Computed values

Compound & Symmetry & Functional & Formation energy [eV per atom] & measured \\
\hline
La-Ir-In compound LaIrIn & Pnma & DFT (r2SCAN) & -0.78 & - \\
palladium bismuth antimonide (Pd$_{4}$BiSb$_{12}$) & P1 & DFT (r2SCAN) & -0.16 & - \\
KRb2BF6 & Fm-3m, no. 225 & hybrid DFT (HSE06) & -2.67 & - \\
Mg-Ag compound Mg$_{3}$Ag & P6$_{3}$/mmc & DFT (r2SCAN) & -0.11 & - \\
Cs-Sr-Ca-Bi compound Cs$_{3}$SrCa$_{2}$Bi$_{3}$ & Pmmn & r2SCAN+rVV10 & -0.91 & - \\
LaMg3P3 & P-31m & DFT (r2SCAN) & -1.05 & - \\
Hf4TaCuAu4 & P4/n & DFT (PBE) & -0.40 & - \\
Co$_{2}$NiTeO$_{6}$ & R3 & r2SCAN+U & -1.29 & - \\
YbLu2ScO6 & R3 & DFT (r2SCAN) & -3.71 & - \\
HfCu$_{2}$S$_{2}$Cl$_{2}$ & P$\bar{3}$m1 & r2SCAN+rVV10 & -1.16 & - \\
BiCaO$_{2}$Cl & P2$_{1}$/m & r2SCAN+U & -2.27 & - \\
HfGeS$_{3}$ & P2$_{1}$/m & r2SCAN+rVV10 & -1.20 & - \\
cesium scandium hafnium oxide (CsScHfO$_{4}$) & I$\bar{4}$ & DFT (r2SCAN) & -3.20 & - \\
Hf3Zr & R3m & DFT (r2SCAN) & 0.05 & - \\
NaSc2Ti2O4 & P-3m1 & DFT (r2SCAN) & -2.72 & - \\
manganese iron nickel antimonide (MnFeNi$_{2}$Sb$_{2}$) & P$\bar{4}$m2 & DFT (r2SCAN) & -0.23 & - \\
BeVO$_{6}$As & Cc & DFT (r2SCAN) & -2.12 & - \\
KPdBr3 & Pnma & r2SCAN+rVV10 & -1.03 & - \\
yttrium copper chloride (YCuCl$_{4}$) & Pc & r2SCAN+D4 & -1.91 & - \\
Mo$_{4}$As$_{2}$Se$_{11}$ & P3 & r2SCAN+D4 & -0.54 & - \\
Fe-Ga-Al compound Fe$_{2}$GaAl$_{3}$ & P4mm & DFT (r2SCAN) & -0.18 & - \\
SnTe & R3m & DFT (r2SCAN) & -0.27 & SnTe (Fm-3m): formation enthalpy = -60.7 kJ/mol (298 K) \\
LiNi2H3 & P3112 & DFT (r2SCAN) & -0.17 & - \\
Ac$_{2}$BaGe$_{2}$O$_{8}$ & R$\bar{3}$m & DFT (r2SCAN) & -2.87 & - \\
AlPO4 & P-43n & DFT (r2SCAN) & -2.84 & AlPO4 (phase not stated): formation enthalpy = -1733.8 kJ/mol (single crystal, 298 K) \\
AgSeS$_{2}$ & C2 & DFT (PBE) & 0.09 & - \\
Li$_{3}$P$_{7}$ (trilithium heptaphosphide) & R3c & DFT (r2SCAN) & -0.37 & - \\
beryllium palladium fluoride (BePdF$_{6}$) & P$\bar{1}$ & r2SCAN+rVV10 & -2.17 & - \\
lithium silver sulfide (Li$_{3}$AgS$_{2}$) & R$\bar{3}$c & DFT (PBE) & -0.95 & - \\
barium gold phosphide (Ba$_{2}$AuP) & I4$_{1}$/amd & DFT (r2SCAN) & -1.00 & - \\
KLi2Bi & Fm-3m & hybrid DFT (HSE06) & -0.51 & - \\
CuCr$_{2}$S$_{4}$ (copper thiochromite) & Cmmm & DFT (PBE) & -0.35 & - \\